Simulation summary

[r²SCAN] arsenopyrite (iron arsenide sulfide), temperature: 600 K: lattice thermal conductivity = 14 W/(m K), isotopically pure lattice thermal conductivity = 14 W/(m K), lattice thermal conductivity in 100 nm grains = 8.9 W/(m K), lattice thermal diffusivity = 4.9 mm²/s, isochoric heat capacity = 2.79 MJ/(m³ K), heat capacity weighted anharmonic linewidth percent of frequency = 0.60
[r²SCAN + spin-orbit coupling] barium zinc antimonide Ba2ZnSb2 (No. 72), electron carriers (remark: The undoped crystal's own electrons and holes change the coefficient by 10 μV/K or more up to 10¹⁹ per cm³ at 600 K and up to 10²⁰ at 900 K, and the second set's often at heavier doping and lower temperature too. Those values, of which some even have their sign reversed, hang on the gap, and on giving electrons and holes the same relaxation time. r2SCAN usually makes a gap too narrow. HSE06 gives these bands a gap of 0.58 eV): highest power factor over relaxation time (300 K) = 7.5 ×10¹⁰ W/(m K² s), highest power factor over relaxation time (600 K) = 24 ×10¹⁰ W/(m K² s), highest power factor over relaxation time (900 K) = 45 ×10¹⁰ W/(m K² s)
[r²SCAN + spin-orbit coupling] AgAlTeSe (Cc), electrons: highest power factor over relaxation time (with a coefficient of at least 100 microvolt per K, 900 K) = 7.5 ×10¹⁰ W/(m K² s)
[r²SCAN+rVV10] TiOF2 (C2221) (remark: without LO-TO splitting): highest zone-center phonon frequency = 945 cm-1